With HSE06, we obtain for the boron interstitial (B<sub>i</sub>) in cubic diamond (C) (in the lowest form on its migration path) (remark: the same calculation in r2SCAN missed its lab check) a relaxation volume (charge -1, Fermi level at the valence band top) of 12.4 Å³ and a relaxation volume (charge -1, Fermi level at the conduction band bottom) of 11.5 Å³.

With HSE06, we obtain for phosphorus incorporated on the silicon sublattice (P<sub>Si</sub>) in zircon-type HfSiO<sub>4</sub> (in its lowest form at each charge) (remark: not checked against measurements) a relaxation volume (charge +1, Fermi level at the valence band top) of -1.7 Å³, a relaxation volume (charge +1, Fermi level at the conduction band bottom) of 2.3 Å³, a slope of the formation energy with tensile biaxial strain in the (001) plane (charge +1, Fermi level at the valence band top) of -4 meV/% and a slope of the formation energy with tensile strain under uniaxial stress along [100] (charge +1, Fermi level at the valence band top) of -2 meV/%.

With r2SCAN (VASP), we obtain for Sb substituting for Al at the (111) coherent twin boundary in cubic Al in Fm-3m a relaxation volume (far from the fault) of 12.1 Å³.

Calculations on the aluminum-vacancy pair (Al<sub>Zn</sub>–V<sub>Zn</sub>) in wurtzite ZnO (in its lowest form at each charge) with HSEsol (remark: not checked against measurements) yield a relaxation volume (charge 0) of -1.3 Å³, a slope of the formation energy with tensile biaxial strain in the (001) plane (charge 0) of -2 meV/%, a slope of the formation energy with tensile strain under uniaxial stress along [100] (charge 0, minimum over orientations) of -14 meV/% and a slope of the formation energy with tensile strain under uniaxial stress along [100] (charge 0, maximum over orientations) of 12 meV/%.

With HSE06, we obtain for the aluminum-aluminum pair (Al<sub>Si</sub>–Al<sub>Si</sub>) in diamond cubic Si (in its lowest form at each charge) a relaxation volume (charge 0) of 12.3 Å³, a slope of the formation energy with tensile biaxial strain in the (001) plane (charge 0) of -95 meV/%, a slope of the formation energy with tensile strain under uniaxial stress along [110] (charge 0, minimum over orientations) of -89 meV/% and a slope of the formation energy with tensile strain under uniaxial stress along [110] (charge 0, maximum over orientations) of 1 meV/%.

With RPBE, we obtain for Ta on Ti's site in alpha-Ti in P63/mmc (remark: the same calculation in PBEsol missed its lab check) a relaxation volume of 1.0 Å³, a slope of the formation energy with tensile biaxial strain in the (001) plane of 5 meV/% and a slope of the formation energy with tensile strain under uniaxial stress along [100] of 1 meV/%.

With r²SCAN, we obtain for ruthenium incorporated on the molybdenum sublattice (Ru<sub>Mo</sub>) in tetragonal MoSi<sub>2</sub> in I4/mmm a relaxation volume (225-site supercell) of -2.1 Å³, a distance from the defect atom to the nearest Si atom of 2.63 Å and a Bader charge of the Ru defect atom of -0.69 e.

With DD-r2SCAN, we obtain for the copper interstitial (Cu<sub>i</sub>) in baddeleyite-type HfO<sub>2</sub> (in its lowest form at each charge) (remark: not checked against measurements) a relaxation volume (charge +2, Fermi level at the valence band top) of 6.3 Å³ and a relaxation volume (charge +2, Fermi level at the conduction band bottom) of 8.8 Å³.